First-principles data

At the r2SCAN level, Ca3IrZn (space group P2_1/c) shows a density of electronic states at ε_F of 0.65 per eV per atom.
At the r2SCAN level, Rh3Te4 (space group C2/m) shows a density of electronic states at ε_F of 0.41 per eV per atom.
At the r2SCAN level, CaNi4SbAs2 (space group P4/mmm) shows a density of electronic states at ε_F of 0.62 per eV per atom.
At the r2SCAN level, CCrGaMn (space group P6_3mc) shows a density of electronic states at ε_F of 0.26 per eV per atom.
According to r2SCAN, Zr4Zn3 (space group P6/mmm) has a density of electronic states at ε_F of 0.87 per eV per atom.
At the r2SCAN level, GdNiAl4Ge2 (space group R-3m) shows a density of electronic states at ε_F of 0.17 per eV per atom.
According to r2SCAN, CCo2La2Sn2 (space group C2/m) has a density of electronic states at ε_F of 0.57 per eV per atom.
At the r2SCAN level, AlPd5Ti4 (space group Pmmm) shows a density of electronic states at ε_F of 0.67 per eV per atom.
According to r2SCAN, Pd5Sn (space group C2/m) has a density of electronic states at ε_F of 0.55 per eV per atom.
At the r2SCAN level, Nb5Pd (space group Cmmm) shows a density of electronic states at ε_F of 0.79 per eV per atom.
According to r2SCAN, CrRhRuSi (space group F-43m) has a density of electronic states at ε_F of 0.89 per eV per atom.
According to r2SCAN, Au8In2Pd (space group C2/m) has a density of electronic states at ε_F of 0.31 per eV per atom.